Calculated properties

Compound	Theory	net energy change on hopping [eV]	Migration barrier [eV]
Al hopping along Si¹⁺-Si³⁺-O at a rough Si(001)/SiO2 interface (entry 16: Si-Si 2.34 Å, Si-O-Si 138°)	r²SCAN (CP2K, on a learned potential's structure)	-1.88	0.0647
Si¹⁺–Si¹⁺–O migration pathway of S in Si(110)/SiO2 interface model D (entry 17, r(Si–Si) = 2.40 Å, θ(Si–O–Si) = 128°) at ε = +4.9%	PET-MAD (a learned potential)	2.48	3.65
C migration along O-Si⁴⁺-O at the Si(110)/SiO2 interface under +4.6% strain (model A, around site 8, Si-O-Si angles 129° and 153°)	PET-MAD (a learned potential)	-0.627	1.67
O hopping along Si⁰-Si²⁺-O at a Si(001)/SiO2 interface, model B (entry 31: Si-Si 2.34 Å, Si-O-Si 143°) at +4.0% strain with charge -1	r²SCAN (VASP, relaxed)	4.99	5.08
Si hopping along O-Si⁴⁺-O at a Si(110)/SiO2 interface, model D (around 25: Si-O-Si 141° and 127°)	PET-MAD (a learned potential)	0.631	1.96
C diffusion step in oxygen-deficient amorphous SiO2 (one O vacancy, pathway Si3+–Ge–O, one Si3+ replaced by Ge, entry 6, r(Si–Si) = 2.32 Å, θ(Si–O–Si) = 155°) at strain ε = -1.0%	HSE06 (CP2K, on relaxed structures)	0.397	1.33
Mg hopping along O-Sn(for Si⁴⁺)-O at a Si(110)/SiO2 interface, model B (around 23: Si-O-Si 139° and 128°)	PET-MAD (a learned potential)	2.18	2.77
elementary Li diffusion step along the O–Si⁴⁺–O linkage around site no. 30 at the model B Si(001)–SiO2 interface (θ(Si–O–Si) = 153° and 157°, charge +1)	r²SCAN (VASP, relaxed)	-0.128	0.296
Pb hopping along Ge(for Si¹⁺)-Si¹⁺-O at a Si(110)/SiO2 interface, model D (entry 51: Si-Si 2.46 Å, Si-O-Si 149°) at +3.0% strain	PET-MAD (a learned potential)	0.0242	0.482
Si⁴⁺–O–Si⁴⁺ diffusion path of zinc across site 33 (Si–O–Si = 140°) in a-SiO2 structure B at an applied strain of +6.0%	r²SCAN (CP2K, relaxed)	0.0519	2.96
H hopping along Si⁰-Si³⁺-O at a Si(110)/SiO2 interface, model H (entry 52: Si-Si 2.31 Å, Si-O-Si 146°)	HSE06 (CP2K, on a learned potential's structure)	0.274	1.43
Ge hopping along Si⁴⁺-O-Si⁴⁺ in amorphous SiO2, model G (across 29: Si-O-Si 133°) at +8.0% strain	HSE06 (VASP, on a learned potential's structure)	0.128	1.43
N migration along Si³⁺-O-Si⁴⁺ at the Si(110)/SiO2 interface under -1.2% strain (model A, across site 19, Si-O-Si angle 143°)	PET-MAD (a learned potential)	-0.341	0.0566
B hopping along Si¹⁺-O-Si²⁺ at a rough Si(001)/SiO2 interface (across 19: Si-O-Si 146°) at +6.0% strain	PET-MAD (a learned potential)	0.0901	0.931
P migration along Si³⁺-O-Si⁴⁺ at the Si(110)/SiO2 interface under +5.0% strain (model A, across site 19, Si-O-Si angle 143°)	HSE06 (VASP, on relaxed structures)	0.0122	1.62
Si hopping along C(for Si³⁺)-O-Si⁴⁺ at a Si(001)/SiO2 interface, model B (across 1: Si-O-Si 123°)	HSE06 (CP2K, on relaxed structures, test path: True)	2.04	3.25
B migration along Si²⁺-N-Ge (N substituting for O and Ge for Si⁴⁺) at the Si(001)/SiO2 interface under +7.0% strain (model B, across site 32, Si-O-Si angle 168°)	PET-MAD (a learned potential)	-0.359	2.25
Pt hopping along Si⁴⁺-O-Si⁴⁺ in amorphous SiO2, model A (across 6: Si-O-Si 126°)	PET-MAD (a learned potential)	0.606	0.939
As migration along O–Si⁴⁺–O at the Si(001)/SiO2 interface (model A, site 32, Si–O–Si angles 167° and 165°)	PET-MAD (a learned potential)	0.257	0.335
Ga diffusion path Ge–O–Si²⁺ across bridge 13 (∠Si–O–Si = 143°) in +3.0%-strained Si(001)/SiO2 interface model B, with Ge substituting for Si²⁺	PET-MAD (a learned potential)	1.11	1.38
Tl migration along O–Si⁴⁺–O at the Si(001)/SiO2 interface (model A, site 9, Si–O–Si angles 134° and 138°)	PET-MAD (a learned potential)	6.83	7.27
Sb hopping along O-Si⁴⁺-O in amorphous SiO2, model C (around 60: Si-O-Si 131° and 129°)	HSE06 (VASP, on a learned potential's structure)	0.634	2.07
beryllium atom migrating along Si(III)-Si(III)-O at the interface of (001)-oriented silicon with SiO2 (model B, entry no. 1, Si-Si distance of 2.26 Å and Si-O-Si angle of 123 degrees)	PET-MAD (a learned potential)	0.494	0.494
O hopping along CH2(for O)-Si⁴⁺-CH2(for O) at a Si(001)/SiO2 interface, model A (around 5: Si-O-Si 131° and 146°) at +7.0% strain	PET-MAD (a learned potential)	0.829	3.08